With PET-OMat-S (machine-learned potential), we obtain for a (11-20) slab of ordered Hf0.5Zr0.5N (P-6m2, no. 187) (9.4 Å slab) a surface energy γ of 1.93 J m-2. With PET-OMAD-S (machine-learned potential), we obtain for a (0001) slab of In1 Mo3 Te3 (P63/m, no. 176) (6.8 Å slab) a surface energy γ of 0.90 J m-2. With PET-MAD-S 1.6 (machine-learned potential), we obtain for the (11-20) surface of AgAl (R-3m) (7.3 Å film) a surface energy γ of 1.06 J m-2. Calculations on a (10-10) slab of wurtzite magnesium monoxide (8.6 Å slab) with r2SCAN meta-GGA (remark: doubtful: it includes the strain energy of another functional's geometry) yield a surface energy γ of 1.49 J m-2. In experiments on MgO (Fm-3m), the mean surface energy is 1 J/m² (298 K, in vacuum or inert gas). Calculations on the (110) surface of V5S4 (I4/m) (12.5 Å film) with r2SCAN meta-GGA (remark: doubtful: it includes the strain energy of another functional's geometry) yield a surface energy γ of 0.97 J m-2. Calculations on a (010) slab of N2 O1 Ti2 (Cmc21, no. 36) (9.0 Å slab) with MACE-MPA-0+D3(BJ) (machine-learned potential) yield a surface energy γ of 1.48 J m-2. Calculations on a (11-20) slab of Al2 Ga1 N3 (P3m1, no. 156) (7.8 Å slab) with DFT (PBEsol) yield a surface energy γ of 2.27 J m-2. Calculations on a (100) slab of ordered Zr0.5Ti0.5O2 (Pmma, no. 51) (7.8 Å slab) with DFT (PBEsol) yield a surface energy γ of 0.78 J m-2.